{"compound": "Cr4Si4O13", "space_group": "#2", "method": "r2SCAN+U", "n-type DOS effective mass [mₑ]": 7.7, "effective density of states for electrons at T = 300 K [per cm³]": 5.4e+20, "spacing of the two lowest conduction bands in the spin channel of the CBM [eV]": 0.02, "hole density-of-states effective mass [mₑ]": 21, "300 K effective density of valence-band states NV [per cm³]": 2.4e+21, "valence-band separation Ev1 − Ev2 within the VBM spin channel [eV]": 0.00}
{"compound": "LaGaSe2", "space_group": "Cm", "method": "r2SCAN+rVV10", "n-type DOS effective mass [mₑ]": 1.0, "effective density of states for electrons at T = 300 K [per cm³]": 2.7e+19, "energy separation between the two lowest conduction bands [eV]": 0.86, "mh [mₑ]": 0.40, "hole density-of-states effective mass [mₑ]": 0.39, "300 K effective density of valence-band states NV [per cm³]": 6.1e+18}
{"compound": "HgZnNiF6", "space_group": "P-31c", "method": "r2SCAN+U", "n-type DOS effective mass [mₑ]": 0.48, "effective density of states for electrons at T = 300 K [per cm³]": 8.4e+18, "spacing of the two lowest conduction bands in the spin channel of the CBM [eV]": 1.31, "mh [mₑ]": 7.4, "hole density-of-states effective mass [mₑ]": 8.4, "300 K effective density of valence-band states NV [per cm³]": 6.1e+20}
{"compound": "Li2FeCl4 (lithium iron(II) chloride)", "space_group": "#65", "method": "r2SCAN+U", "n-type DOS effective mass [mₑ]": 16, "effective density of states for electrons at T = 300 K [per cm³]": 1.6e+21, "spacing of the two lowest conduction bands in the spin channel of the CBM [eV]": 0.00, "mh [mₑ]": 19, "hole density-of-states effective mass [mₑ]": 18, "300 K effective density of valence-band states NV [per cm³]": 1.9e+21}
{"compound": "BaInAs", "space_group": "#156", "method": "r2SCAN+rVV10", "n-type DOS effective mass [mₑ]": 1.2, "effective density of states for electrons at T = 300 K [per cm³]": 3.4e+19, "energy separation between the two lowest conduction bands [eV]": 0.52, "mh [mₑ]": 0.35, "hole density-of-states effective mass [mₑ]": 1.3, "300 K effective density of valence-band states NV [per cm³]": 3.6e+19}
{"compound": "Fr2LiLuI6", "space_group": "#225", "method": "r2SCAN+rVV10", "n-type DOS effective mass [mₑ]": 3.3, "effective density of states for electrons at T = 300 K [per cm³]": 1.5e+20, "energy separation between the two lowest conduction bands [eV]": 0.00, "mh [mₑ]": 1.2, "hole density-of-states effective mass [mₑ]": 4.8, "300 K effective density of valence-band states NV [per cm³]": 2.7e+20}
{"compound": "C15H13Cl3N3NdO", "space_group": "#2", "method": "r2SCAN+rVV10", "n-type DOS effective mass [mₑ]": 7.4, "effective density of states for electrons at T = 300 K [per cm³]": 5.1e+20, "energy separation between the two lowest conduction bands [eV]": 0.00, "mh [mₑ]": 3.4, "hole density-of-states effective mass [mₑ]": 3.6, "300 K effective density of valence-band states NV [per cm³]": 1.7e+20}
{"compound": "CdSiTeO6", "space_group": "P-31c", "method": "r²SCAN", "n-type DOS effective mass [mₑ]": 0.35, "effective density of states for electrons at T = 300 K [per cm³]": 5.2e+18, "energy separation between the two lowest conduction bands [eV]": 1.03, "mh [mₑ]": 4.0, "hole density-of-states effective mass [mₑ]": 9.9, "300 K effective density of valence-band states NV [per cm³]": 7.8e+20}
{"compound": "AcMgPuO6", "space_group": "P312", "method": "r²SCAN", "n-type DOS effective mass [mₑ]": 6.6, "effective density of states for electrons at T = 300 K [per cm³]": 4.2e+20, "spacing of the two lowest conduction bands in the spin channel of the CBM [eV]": 0.01, "energy separation to the opposite-spin conduction band minimum [eV]": 0.17, "mh [mₑ]": 2.0, "hole density-of-states effective mass [mₑ]": 2.2}
{"compound": "CuSbO3F", "space_group": "#2", "method": "r²SCAN", "n-type DOS effective mass [mₑ]": 0.36, "effective density of states for electrons at T = 300 K [per cm³]": 5.5e+18, "spacing of the two lowest conduction bands in the spin channel of the CBM [eV]": 0.35, "mh [mₑ]": 16, "hole density-of-states effective mass [mₑ]": 13, "300 K effective density of valence-band states NV [per cm³]": 1.1e+21}
{"compound": "BaCr(AsO4)2", "space_group": "#12", "method": "r2SCAN+U", "n-type DOS effective mass [mₑ]": 5.9, "effective density of states for electrons at T = 300 K [per cm³]": 3.6e+20, "spacing of the two lowest conduction bands in the spin channel of the CBM [eV]": 1.89, "mh [mₑ]": 7.6, "hole density-of-states effective mass [mₑ]": 5.9, "300 K effective density of valence-band states NV [per cm³]": 3.6e+20}
{"compound": "AgBi2SbS6", "space_group": "R3", "method": "r2SCAN+rVV10", "n-type DOS effective mass [mₑ]": 2.7, "effective density of states for electrons at T = 300 K [per cm³]": 1.1e+20, "energy separation between the two lowest conduction bands [eV]": 1.27, "mh [mₑ]": 1.0, "hole density-of-states effective mass [mₑ]": 4.0, "300 K effective density of valence-band states NV [per cm³]": 2e+20}
{"compound": "Ba2CeCdS5", "space_group": "#36", "method": "r2SCAN+rVV10", "n-type DOS effective mass [mₑ]": 34, "effective density of states for electrons at T = 300 K [per cm³]": 5e+21, "energy separation between the two lowest conduction bands [eV]": 0.00, "mh [mₑ]": 2.2, "hole density-of-states effective mass [mₑ]": 3.1, "300 K effective density of valence-band states NV [per cm³]": 1.3e+20}
{"compound": "orthorhombic silicon disulfide", "method": "r2SCAN+rVV10", "n-type DOS effective mass [mₑ]": 1.5, "effective density of states for electrons at T = 300 K [per cm³]": 4.5e+19, "energy separation between the two lowest conduction bands [eV]": 0.97, "mh [mₑ]": 1.8, "hole density-of-states effective mass [mₑ]": 3.1, "300 K effective density of valence-band states NV [per cm³]": 1.4e+20}
{"compound": "Li6Pt2O7", "space_group": "#2", "method": "r²SCAN", "n-type DOS effective mass [mₑ]": 11, "effective density of states for electrons at T = 300 K [per cm³]": 9.2e+20, "energy separation between the two lowest conduction bands [eV]": 0.70, "mh [mₑ]": 5.4, "hole density-of-states effective mass [mₑ]": 7.2, "300 K effective density of valence-band states NV [per cm³]": 4.9e+20}
{"compound": "CaMn2As2", "space_group": "I4/mmm", "method": "r²SCAN", "n-type DOS effective mass [mₑ]": 1.3, "effective density of states for electrons at T = 300 K [per cm³]": 3.9e+19, "spacing of the two lowest conduction bands in the spin channel of the CBM [eV]": 0.46, "mh [mₑ]": 0.82, "hole density-of-states effective mass [mₑ]": 2.4, "300 K effective density of valence-band states NV [per cm³]": 9.1e+19}
{"compound": "C8H20Br2CoO6", "space_group": "P-1", "method": "r2SCAN+rVV10", "n-type DOS effective mass [mₑ]": 13, "effective density of states for electrons at T = 300 K [per cm³]": 1.2e+21, "spacing of the two lowest conduction bands in the spin channel of the CBM [eV]": 1.03, "energy separation to the opposite-spin conduction band minimum [eV]": 2.65, "mh [mₑ]": 20, "hole density-of-states effective mass [mₑ]": 7.0}
{"compound": "C18H24Br4I2S8", "space_group": "#12", "method": "r2SCAN+rVV10", "n-type DOS effective mass [mₑ]": 3.4, "effective density of states for electrons at T = 300 K [per cm³]": 1.5e+20, "energy separation between the two lowest conduction bands [eV]": 1.60, "mh [mₑ]": 4.9, "hole density-of-states effective mass [mₑ]": 6.4, "300 K effective density of valence-band states NV [per cm³]": 4e+20}
{"compound": "Cs2OsCl5F", "space_group": "#107", "method": "r2SCAN+rVV10", "n-type DOS effective mass [mₑ]": 21, "effective density of states for electrons at T = 300 K [per cm³]": 2.5e+21, "spacing of the two lowest conduction bands in the spin channel of the CBM [eV]": 0.00, "mh [mₑ]": 3.1, "hole density-of-states effective mass [mₑ]": 4.0, "300 K effective density of valence-band states NV [per cm³]": 2e+20}
{"compound": "Rb4NiAs2", "space_group": "#166", "method": "r2SCAN+rVV10", "n-type DOS effective mass [mₑ]": 2.9, "effective density of states for electrons at T = 300 K [per cm³]": 1.2e+20, "spacing of the two lowest conduction bands in the spin channel of the CBM [eV]": 0.12, "mh [mₑ]": 5.2, "hole density-of-states effective mass [mₑ]": 7.4, "300 K effective density of valence-band states NV [per cm³]": 5e+20}
{"compound": "ordered Cs1.5Rb0.5OsO4", "space_group": "#164", "method": "r²SCAN", "n-type DOS effective mass [mₑ]": 9.6, "effective density of states for electrons at T = 300 K [per cm³]": 7.5e+20, "spacing of the two lowest conduction bands in the spin channel of the CBM [eV]": 0.01, "mh [mₑ]": 29, "hole density-of-states effective mass [mₑ]": 16, "300 K effective density of valence-band states NV [per cm³]": 1.7e+21}
{"compound": "YBiO4", "space_group": "#88", "method": "r²SCAN", "n-type DOS effective mass [mₑ]": 0.39, "effective density of states for electrons at T = 300 K [per cm³]": 6.2e+18, "energy separation between the two lowest conduction bands [eV]": 1.57, "mh [mₑ]": 4.2, "hole density-of-states effective mass [mₑ]": 10, "300 K effective density of valence-band states NV [per cm³]": 8e+20}
{"compound": "KCuAl2Cl8", "space_group": "#148", "method": "r2SCAN+rVV10", "n-type DOS effective mass [mₑ]": 0.44, "effective density of states for electrons at T = 300 K [per cm³]": 7.4e+18, "energy separation between the two lowest conduction bands [eV]": 1.48, "mh [mₑ]": 44, "hole density-of-states effective mass [mₑ]": 28, "300 K effective density of valence-band states NV [per cm³]": 3.8e+21}
{"compound": "RbHB2P2O9", "space_group": "#14", "method": "r²SCAN", "n-type DOS effective mass [mₑ]": 0.55, "effective density of states for electrons at T = 300 K [per cm³]": 1e+19, "energy separation between the two lowest conduction bands [eV]": 0.84, "mh [mₑ]": 24, "hole density-of-states effective mass [mₑ]": 19, "300 K effective density of valence-band states NV [per cm³]": 2e+21}
{"compound": "BaHfV2O8", "space_group": "#164", "method": "r²SCAN", "n-type DOS effective mass [mₑ]": 2.4, "effective density of states for electrons at T = 300 K [per cm³]": 9.2e+19, "energy separation between the two lowest conduction bands [eV]": 0.00, "mh [mₑ]": 2.3, "hole density-of-states effective mass [mₑ]": 4.1, "300 K effective density of valence-band states NV [per cm³]": 2.1e+20}
{"compound": "MnTcO4Br", "space_group": "#12", "method": "r2SCAN+U", "n-type DOS effective mass [mₑ]": 6.8, "effective density of states for electrons at T = 300 K [per cm³]": 4.4e+20, "spacing of the two lowest conduction bands in the spin channel of the CBM [eV]": 0.01, "mh [mₑ]": 9.2, "hole density-of-states effective mass [mₑ]": 8.6, "300 K effective density of valence-band states NV [per cm³]": 6.3e+20}
{"compound": "Li4RaBi2", "space_group": "#166", "method": "r2SCAN+rVV10", "n-type DOS effective mass [mₑ]": 0.94, "effective density of states for electrons at T = 300 K [per cm³]": 2.3e+19, "energy separation between the two lowest conduction bands [eV]": 0.90, "mh [mₑ]": 0.47, "hole density-of-states effective mass [mₑ]": 1.0, "300 K effective density of valence-band states NV [per cm³]": 2.5e+19}
{"compound": "K2Cr2PuS6", "space_group": "#12", "method": "r²SCAN", "n-type DOS effective mass [mₑ]": 4.6, "effective density of states for electrons at T = 300 K [per cm³]": 2.5e+20, "spacing of the two lowest conduction bands in the spin channel of the CBM [eV]": 0.10, "energy separation to the opposite-spin conduction band minimum [eV]": 1.23, "mh [mₑ]": 6.5, "hole density-of-states effective mass [mₑ]": 5.0}
{"compound": "Sr3SiP4", "space_group": "#62", "method": "r²SCAN", "n-type DOS effective mass [mₑ]": 3.3, "effective density of states for electrons at T = 300 K [per cm³]": 1.5e+20, "energy separation between the two lowest conduction bands [eV]": 0.00, "mh [mₑ]": 0.67, "hole density-of-states effective mass [mₑ]": 1.6, "300 K effective density of valence-band states NV [per cm³]": 5.2e+19}
{"compound": "VSb2F8", "space_group": "C2/c", "method": "r2SCAN+U", "n-type DOS effective mass [mₑ]": 0.88, "effective density of states for electrons at T = 300 K [per cm³]": 2.1e+19, "spacing of the two lowest conduction bands in the spin channel of the CBM [eV]": 0.22, "energy separation to the opposite-spin conduction band minimum [eV]": 0.07, "hole density-of-states effective mass [mₑ]": 19, "300 K effective density of valence-band states NV [per cm³]": 2.1e+21}
{"compound": "C8H14CuN4O6", "space_group": "P21", "method": "r2SCAN+rVV10", "n-type DOS effective mass [mₑ]": 13, "effective density of states for electrons at T = 300 K [per cm³]": 1.2e+21, "spacing of the two lowest conduction bands in the spin channel of the CBM [eV]": 0.00, "energy separation to the opposite-spin conduction band minimum [eV]": 2.10, "mh [mₑ]": 24, "hole density-of-states effective mass [mₑ]": 8.4}
{"compound": "C11H9NO4", "space_group": "#2", "method": "r2SCAN+rVV10", "n-type DOS effective mass [mₑ]": 4.6, "effective density of states for electrons at T = 300 K [per cm³]": 2.5e+20, "energy separation between the two lowest conduction bands [eV]": 0.05, "mh [mₑ]": 2.1, "hole density-of-states effective mass [mₑ]": 2.5, "300 K effective density of valence-band states NV [per cm³]": 9.9e+19}